TaSi2 in P6222, no. 180, silicon atoms randomly occupying tantalum lattice sites, concentration 10% on the tantalum sublattice, 3.2 per 100 sites overall / DFT (PBEsol) (remark: many defects may have changed form on relaxing) / typical nearest-neighbour Ta–Ta separation: 3.21 angstrom / typical interatomic distance from tantalum to the closest silicon atom: 2.59 angstrom / typical nearest-neighbour Si–Si separation: 2.54 angstrom